First-principles data

| formula | system | functional | remark | result |
|---|---|---|---|---|
| amorphous Si51B34Ge15 oxide | - | r2SCAN+rVV10 | a learned potential made the glass; the cells have voids | longitudinal speed of sound 4.60 km/s; transverse speed of sound 2.74 km/s |
| a-Hf23.8Al7.9Zr5.5Si2.4O30.8N29.6 | - | r2SCAN+rVV10 | a learned potential made the glass; this method failed its lab check; its conductivities tend to be low | Allen-Feldman thermal conductivity at 300 K 0.787 W/(m K); thermal diffusivity at 300 K 0.326 mm²/s |
| a-B18.8Si18.8O56.2N6.2 | - | r2SCAN+rVV10 | a learned potential made the glass; the cells have voids | mean Born charge (B) 2.17 e; mean Born charge (N) -1.83 e; mean Born charge (O) -1.60 e; mean Born charge (Si) 3.24 e |
| a-Sn-Ga-Al-In-O (cation ratio Sn:Ga:Al:In = 68:14:9:9) | - | r2SCAN+rVV10 | a learned potential made the glass | density 6.20 g/cm³ |
| a-In-Al-Sn-Ga-O (cation ratio In:Al:Sn:Ga = 38:29:17:16) | - | r2SCAN | a learned potential made the glass | static dielectric constant 13.627 |
| a-ZTO (Sn:Zn = 70:30) | - | r2SCAN+rVV10 | a learned potential made the glass | mean Born charge (O) -2.07 e; mean Born charge (Sn) 4.07 e; mean Born charge (Zn) 2.22 e |
| a-Hf26.8Al9.9O52.5N10.7 | - | r2SCAN+rVV10 | a learned potential made the glass | mean Born charge (Al) 3.00 e; mean Born charge (Hf) 4.87 e; mean Born charge (N) -3.00 e; mean Born charge (O) -2.45 e |
| a-Si23.9Al11.6Y1.9O52N10.7 | - | HSE06 | a learned potential made the glass | calculated gap with tail states 4.835 eV |
| a-Si-Al-Mg-O (cation ratio Si:Al:Mg = 53:33:14) | - | r2SCAN | a learned potential made the glass | static dielectric constant 6.292 |
| amorphous Hf40Si36Al24 oxynitride with 45% N | - | r2SCAN with HSE06's shift | a learned potential made the glass | calculated Tauc gap 3.961 eV; refractive index at 633 nm 2.084 |
| a-HfO2 | Ce replacing Hf, site average | HSE06 | this method missed its lab check; a learned potential made the glass; only 2 of 6 sites gave a value | vertical level above valence band (charge +1 to 0) 2.17 eV; vertical level below conduction band (charge +1 to 0) 3.42 eV |
| amorphous Ti71Pb20Nb9 oxide | - | r2SCAN+rVV10 | a learned potential made the glass | mean Born charge (Nb) 6.19 e; mean Born charge (O) -2.66 e; mean Born charge (Pb) 3.43 e; mean Born charge (Ti) 5.18 e |
| amorphous C75H25 at 1.807 g/cm³ | - | r2SCAN+rVV10 | a learned potential made the glass | Cahill-Pohl minimum thermal conductivity at 300 K 1.7 W/(m K); Cahill-Pohl minimum thermal conductivity at high temperature 2.7 W/(m K); longitudinal speed of sound 9.27 km/s; transverse speed of sound 5.39 km/s |
| titanium-tantalum-boron metallic glass (45 at.% Ti, 23 at.% Ta and 32 at.% B) | - | r2SCAN | a learned potential made the glass | harmonic heat capacity (100 K) 0.155 J/(g K); harmonic heat capacity (150 K) 0.219 J/(g K); harmonic heat capacity (200 K) 0.261 J/(g K); harmonic heat capacity (250 K) 0.290 J/(g K); harmonic heat capacity (300 K) 0.309 J/(g K); harmonic heat capacity (400 K) 0.334 J/(g K) |
| a-SiO2 | Te replacing Si, site average | HSE06 | this method failed its lab check; a learned potential made the glass; HSE06 spreads holes too much in silica | effective correlation energy U (charge +1) 0.97 eV; effective correlation energy U (charge 0) 4.66 eV |
| amorphous indium-germanium-selenium (13 at.% In, 15 at.% Ge and 72 at.% Se) | - | r2SCAN+rVV10 | a learned potential made the glass | harmonic heat capacity (100 K) 0.212 J/(g K); harmonic heat capacity (150 K) 0.251 J/(g K); harmonic heat capacity (200 K) 0.271 J/(g K); harmonic heat capacity (250 K) 0.281 J/(g K); harmonic heat capacity (300 K) 0.287 J/(g K); harmonic heat capacity (400 K) 0.293 J/(g K) |